First-principles data

At the r²SCAN+SOC level, TaWRu4Ag2 (C2/m) shows an electronic density of states near the Fermi level (within about 0.2 eV) of 0.756 states/eV per atom. According to DFT-HSE06, RhLaP (I4_1md) has an electronic density of states near the Fermi level (within about 0.2 eV) of 0.398 states/eV per atom. At the DFT-PBEsol level, Mn2P (I4/mcm) (+2.4% shear strain between [001] and [110]) shows an electronic density of states near the Fermi level (within about 0.2 eV) of 1.198 states/eV per atom, an elastic strain energy of 1.957 meV atom⁻¹ and a shear stress σs of 2.446 GPa. According to r²SCAN+SOC, NbTaGe (Fmmm) has an electronic density of states near the Fermi level (within about 0.2 eV) of 0.561 states/eV per atom. According to r²SCAN+SOC, Ta2W2Mo (I4mm) (+3% uniaxial strain along [100]) has an electronic density of states near the Fermi level (within about 0.2 eV) of 0.497 states/eV per atom. At the r²SCAN+SOC level, BaCu4As2 (Cmmm) (+1.2% biaxial strain in the (100) plane) shows an electronic density of states near the Fermi level (within about 0.2 eV) of 0.365 states/eV per atom. At the DFT-r2SCAN level, AlFeMnMo (P4mm) (+3.6% biaxial strain in the (100) plane) shows an electronic density of states near the Fermi level (within about 0.2 eV) of 0.367 states/eV per atom, a mean magnitude of the group velocity on the Fermi surface of 2.910 10⁵ m/s, an elastic strain energy of 41.87 meV atom⁻¹ and an average in-plane stress (tensile positive) of 14.41 GPa. According to BEEF-vdW, WNbSe4 (Cm) (on the lattice of NbWTe4) has an electronic density of states near the Fermi level (within about 0.2 eV) of 0.585 states/eV per atom. According to DFT (LDA), SnSTe (P6_3mc) (+2% uniaxial strain along [1-100]) has an electronic density of states near the Fermi level (within about 0.2 eV) of 0.308 states/eV per atom. At the DFT-r2SCAN level, Al2In2N3As (R3m) shows an electronic density of states near the Fermi level (within about 0.2 eV) of 0.153 states/eV per atom. According to MS-B86bl, InZnAuBa (R3m) has an electronic density of states near the Fermi level (within about 0.2 eV) of 0.745 states/eV per atom and a mean magnitude of the group velocity on the Fermi surface of 3.859 10⁵ m/s. According to DFT-r2SCAN, MnCo2Ga3 (P4/mmm) (-3.6% biaxial strain in the (110) plane) has an electronic density of states near the Fermi level (within about 0.2 eV) of 0.361 states/eV per atom, an electron spin polarization in an energy window around EF of -14.29 %, a highest spin moment of any atom of 3.043 μ_B, an elastic strain energy of 29.24 meV atom⁻¹ and an average in-plane stress (tensile positive) of -11.40 GPa. According to DFT-PBEsol, tetragonal molybdenum monoboride has an electronic density of states near the Fermi level (within about 0.2 eV) of 0.326 states/eV per atom. At the HISS level, AuNiAg4 (P4/mmm) shows an electronic density of states near the Fermi level (within about 0.2 eV) of 0.234 states/eV per atom. According to DFT (LDA), Ga6HfMg (P4/mmm) has an electronic density of states near the Fermi level (within about 0.2 eV) of 0.355 states/eV per atom. According to DFT (LDA), HfNbNi (Ima2) has an electronic density of states near the Fermi level (within about 0.2 eV) of 1.026 states/eV per atom. At the mBEEF level, ZnAu2Sr2Si5 (Amm2) (+0.5% uniaxial strain along [100]) shows an electronic density of states near the Fermi level (within about 0.2 eV) of 0.360 states/eV per atom, an elastic strain energy of 0.091 meV atom⁻¹ and a σ_uniaxial (tensile > 0) of 0.391 GPa. At the LAK level, rocksalt scandium monosulfide (Fm-3m) (-0.75% uniaxial strain along [001]) shows an electronic density of states near the Fermi level (within about 0.2 eV) of 0.530 states/eV per atom, a mean magnitude of the group velocity on the Fermi surface of 7.345 10⁵ m/s, an elastic strain energy of 1.105 meV atom⁻¹ and a σ_uniaxial (tensile > 0) of -1.913 GPa. At the rSCAN level, Nb3N2 (R-3c) shows an electronic density of states near the Fermi level (within about 0.2 eV) of 0.490 states/eV per atom. According to DFT (LDA), BiAgSr (P-6m2) has an electronic density of states near the Fermi level (within about 0.2 eV) of 0.241 states/eV per atom and a mean magnitude of the group velocity on the Fermi surface of 3.968 10⁵ m/s. At the DFT-HSE06 level, GaZn2SrSi (I4mm) shows an electronic density of states near the Fermi level (within about 0.2 eV) of 0.201 states/eV per atom. According to rMS-RPBEl, Sc3Ni2Cd (P4/mmm) has an electronic density of states near the Fermi level (within about 0.2 eV) of 0.689 states/eV per atom. According to r²SCAN+rVV10, RhLu2MgO6 (R-3) has an electronic density of states near the Fermi level (within about 0.2 eV) of 0.439 states/eV per atom, an electron spin polarization in an energy window around EF of -89.07 % and a highest spin moment of any atom of 0.533 μ_B. At the DFT-PBEsol level, PtCoCaO6 (P312) (on the lattice of CaIrPtO6) shows an electronic density of states near the Fermi level (within about 0.2 eV) of 0.581 states/eV per atom and an electron spin polarization in an energy window around EF of -46.89 %.